Computed values

HSEsol predicts that AgRb2S4Ta (I-4) has a net moment of 0.00 μB per atom. r2SCAN+U gives NaFeAsO4 (P1) a net moment of 0.00 μB per atom. r²SCAN predicts that CdPd2Tl (P4/mmm) has a net moment of 0.00 μB per atom. PBE predicts that Bi2O6Te (Cmce) has a net moment of 0.00 μB per atom. r2SCAN+U predicts that Na2NiO4Ti (Pmma) has a net moment of 0.00 μB per atom. PBE0 gives otavite (cadmium(II) carbonate) (R-3c) a net moment of 0.00 μB per atom. r2SCAN+U gives Cs2FeO5P (Pmn2_1) a net moment of 0.00 μB per atom. r2SCAN+rVV10 gives Cs3CuO3 (C2/m) a net moment of 0.00 μB per atom. r²SCAN predicts that FeMnN2 (F-43m) has a net moment of 0.00 μB per atom. r2SCAN+rVV10 gives KBa2GdSe4 (Cmcm) a net moment of 0.00 μB per atom. PBE predicts that K2MgSe4Sn (I-42m) has a net moment of 0.00 μB per atom. r²SCAN gives LiMgTi4Pd4 (P4/mmm) a net moment of 0.00 μB per atom. r²SCAN predicts that calcium wolframate (CaWO4) (I4_1/a) has a net moment of 0.00 μB per atom. r²SCAN gives K4PdPtTe4 (Pmmm) a net moment of 0.00 μB per atom. r²SCAN predicts that Cu2MgZr5 (P4/mmm) has a net moment of 0.13 μB per atom. r²SCAN gives rocksalt mercury(II) telluride (Fm-3m) a net moment of 0.00 μB per atom. r2SCAN+D4 predicts that Cl7H3NSb (P1) has a net moment of 0.00 μB per atom. PBE predicts that RhSb3Zr5 (P6_3/mcm) has a net moment of 0.00 μB per atom. r²SCAN predicts that B4CoCr2Ir2 (Cmmm) has a net moment of 0.00 μB per atom. r²SCAN predicts that BeFe2Ga (I4/mmm) has a net moment of 0.00 μB per atom. r²SCAN predicts that LaPtZn (Pnma) has a net moment of 0.00 μB per atom. r²SCAN predicts that K2PdBr2Cl2 (C2) has a net moment of 0.00 μB per atom. r2SCAN+U gives BiMnO5P (P2_1/c) a net moment of 0.00 μB per atom. r2SCAN+rVV10 gives Cl4Cu2Pd (P4/mcc) a net moment of 0.00 μB per atom. HSE06+D3 predicts that defect chalcopyrite cadmium indium telluride has a net moment of 0.00 μB per atom. r2SCAN+rVV10 gives CrLiS2 (R3m) a net moment of 0.00 μB per atom. r2SCAN+U gives Cr3O8 (Pnnm) a net moment of 0.18 μB per atom. r²SCAN predicts that As4Li3LuY2 (R-3m) has a net moment of 0.00 μB per atom. r2SCAN+rVV10 gives Ba4CaS5 (R-3m) a net moment of 0.00 μB per atom. r²SCAN predicts that MgMo6Se8 (R-3) has a net moment of 0.00 μB per atom. PBE gives triclinic rubidium niobate a net moment of 0.00 μB per atom. r2SCAN+D4 predicts that paraelectric antimony sulphoiodide (Pnma) has a net moment of 0.00 μB per atom.